Calculated properties

[PBE0-D3(BJ)//ωB97X-D3(BJ)] product complex of the gas-phase protolysis Sc(MeCp)3 + HI → Sc(MeCp)2I + MeCpH, singlet; MeCpH: 1-methylcyclopentadiene (remark: not checked against measurements): 298 K enthalpy referenced to the isolated reactants = -152.3 kJ/mol
[ωB97M-V//ωB97X-D3(BJ)] pre-reactive complex in the gas-phase insertion reaction of Pt(CH3)2(CO)2 with SiF2 to give Pt(SiF2CH3)(CH3)(CO)2, in the singlet electronic state (remark: not checked against measurements): 298 K enthalpy referenced to the isolated reactants = -33.4 kJ/mol
[PW6B95-D3(BJ)//ωB97X-D3(BJ)] the reactant complex of the gas-phase protolysis In(CH3)3 + PH3 → In(CH3)2(PH2) + CH4, singlet (remark: not checked against measurements): 298 K enthalpy referenced to the isolated reactants = -24.9 kJ/mol
[PW6B95-D3(BJ)//ωB97X-D3(BJ)] the reactant complex of the gas-phase ligand exchange MoF5 + SiH2Cl2 → MoHF4 + SiHCl2F, doublet (remark: not checked against measurements): 298 K enthalpy referenced to the isolated reactants = -31.6 kJ/mol
[r²SCAN-D4//ωB97X-D3(BJ)] the reactant complex of the gas-phase ligand exchange WH3Cl3 + BH3 → WH4Cl2 + BH2Cl, singlet (remark: not checked against measurements): 298 K enthalpy referenced to the isolated reactants = -87.8 kJ/mol
[r²SCAN-D4//ωB97X-D3(BJ)] reactant-side complex on the gas-phase abstraction pathway from AlH(CH3)2 + Br to Al(CH3)2 + HBr, doublet spin state (remark: not checked against measurements): 298 K enthalpy referenced to the isolated reactants = -154.1 kJ/mol
[PBE0-D3(BJ)//ωB97X-D3(BJ)] reactant complex of the gas-phase oxidative addition Ir(hfac)(CO) + HI → IrH(hfac)I(CO), singlet; hfac: hexafluoroacetylacetonate (remark: not checked against measurements): 298 K enthalpy referenced to the isolated reactants = -138.3 kJ/mol
[ωB97M-V//ωB97X-D3(BJ)] reactant complex of the gas-phase protolysis Pt(MeCp)(CH3)Cl2 + HCl → Pt(MeCp)Cl3 + CH4, in the singlet electronic state (remark: not checked against measurements): 298 K enthalpy referenced to the isolated reactants = -33.4 kJ/mol